Simulation summary

We ran r²SCAN on Ag4Al3 in Cm and found that its Ag 4d contribution to N(E_F) in states per eV per Ag atom is 0.055 and its Al 3p contribution to N(E_F) in states per eV per Al atom is 0.33.

We ran r²SCAN on LaZn2GaGe in P4/nmm and found that its Ge 4p contribution to N(E_F) in states per eV per Ge atom is 0.095.

When intermetallic Y₃Au₂Ga₇ in Cmmm is calculated with r²SCAN, the Y 4d contribution to N(E_F) in states per eV per Y atom is 0.68, the Au 5d contribution to N(E_F) in states per eV per Au atom is 0.11, the Ga 4s contribution to N(E_F) in states per eV per Ga atom is 0.057 and the Ga 4p contribution to N(E_F) in states per eV per Ga atom is 0.26.

When intermetallic Fe₂Ni₃Ir in P2₁/m is calculated with r²SCAN, the Fe 3d contribution to N(E_F) in states per eV per Fe atom is 0.42, the Ni 3d contribution to N(E_F) in states per eV per Ni atom is 0.41 and the Ir 5d contribution to N(E_F) in states per eV per Ir atom is 0.37.